formula & symmetry & case & functional & result \\
\hline
CuGa$_{2}$Al$_{3}$O$_{8}$ & Cm & +1.12% shear strain between [001] and [010] & GGA-PBEsol & mean nearest-neighbor separation 1.828 Å; shortest Ga nearest-neighbour distance 1.802 Å; d$_{max}$ from Ga to its first coordination shell 1.890 Å \\
orthorhombic perovskite barium titanate & - & +3% uniaxial strain along [010], other dimensions held & GGA-PBEsol & mean nearest-neighbor separation 2.059 Å; shortest O nearest-neighbour distance 1.855 Å; d$_{max}$ from O to its first coordination shell 1.991 Å \\